RbLuTe2 [R-3m], on the lattice of CsLuTe2 by r²SCAN → calculated minimum direct band gap 2.206 eV
Nb2Os3Sn2 [R3m] by HSE06 → calculated minimum direct band gap 1.439 eV, hole effective mass (harmonic mean over directions) 0.498 mₑ
PtRb2S2 [Immm] by DD-RSH-CAM → calculated minimum direct band gap 3.897 eV
LuCuO2 [P63/mmc], on the lattice of YCuO2 by TPSSh → calculated minimum direct band gap 3.528 eV